Y4GeBiSe2 in P2/m, lead-for-bismuth substitution (PbBi), 1 in 4
functional: DFT (LDA)
remark: doubtful: it includes the strain energy of another functional's geometry
substitution energy E_sub: 0.78 eV

Ba3In2O5Se in P4/mmm, P substituting for Se, 1 in 4
functional: DFT-HSE06
remark: doubtful: it includes the strain energy of another functional's geometry
substitution energy E_sub: 3.32 eV